Calculations on ordered AgPtAl0.5Ga0.5 in Pm, no. 6 with WC (remark: doubtful: it includes the strain energy of another functional's geometry) yield a heat of formation of -0.40 eV atom⁻¹.

With PET-OMat-S (machine-learned potential), we obtain for TiNi3Zn2 in P-3m1, no. 164 a heat of formation of -0.34 eV atom⁻¹.

With rev-vdW-DF2, we obtain for TaNbGe in Pnma, no. 62 (remark: doubtful: it includes the strain energy of another functional's geometry) a heat of formation of -0.36 eV atom⁻¹.

Calculations on Ti3Pd3Ge2Si in P-62m, no. 189 with LDA (remark: doubtful: it includes the strain energy of another functional's geometry) yield a heat of formation of -0.80 eV atom⁻¹.

With mBEEF, we obtain for MgYPd5AsP in P4mm, no. 99 a heat of formation of -0.89 eV atom⁻¹.

Calculations on ZrAlNb2C3 in Cm with HSE06 yield a heat of formation of -0.43 eV atom⁻¹.

Calculations on NbIr5Ga4 in P4/mmm with r2SCAN yield a heat of formation of -0.51 eV atom⁻¹.

Calculations on Ca6Si2NF in Fm-3m, no. 225 with LDA yield a heat of formation of -1.28 eV atom⁻¹.